* H2O* → OH* + H* step on ruthenium(0001) carrying 1.9 preadsorbed 1,3-cyclohexadiene (chd) molecules per nm², 1.59 nm² cell, chd: 1,3-cyclohexadiene: rev-vdW-DF2 stretched O-H bond length in the TS geometry (bond breaking) 1.43 angstrom, ν_imag of the transition state (magnitude, slab frozen) 1147 1/cm, net adsorbate charge at the transition state from Bader analysis -0.41 e, ZPVE correction to the forward barrier height -0.20 eV